Simulation summary

[PBE0-D3(BJ)/SMD//B3LYP-D4] Ge-Ge bond-breaking attack of OH⁻(aq) on the Ge(GeH₃)(OH)₂-GeH₃ cluster model of germanium, no further explicit waters, etchant at 1 mol/L, associative path (remark: this method missed its lab check; with so few waters the separated reactants lie too high, so the etchant seems too reactive): Gibbs energy of the reactant complex relative to the separated reactants (25 °C) = -30.6 kJ/mol, Gibbs energy of the first transition state relative to the separated reactants (Ge-O forms and H transfer, 25 °C) = 8.0 kJ/mol, Gibbs energy of the first intermediate relative to the separated reactants (adduct, 25 °C) = -13.6 kJ/mol, Gibbs energy of the second transition state relative to the separated reactants (Ge-Ge breaks, 25 °C) = -1.1 kJ/mol, Gibbs energy of the second intermediate relative to the separated reactants (with the bond broken and a new group on the center, 25 °C) = -8.0 kJ/mol, Gibbs energy of the third transition state relative to the separated reactants (H transfer, 25 °C) = 21.4 kJ/mol
[DFT-PBEsol] cubic Ta (space group Im3̄m, #229), substitutional Ir (Ta site) at the 1/2⟨111⟩ dislocation of screw character, Burgers vector 1/2⟨111⟩, line along ⟨111⟩, one defect per 8.5 Å of line (remark: the same calculation in r2SCAN missed its lab check; only the best place tried, as it's hardly bound or is repelled): binding energy to the dislocation (positive if they attract) = -0.08 eV